CrUO6 in C2/c by r2SCAN+U → cell volume per atom 18 Å^3/atom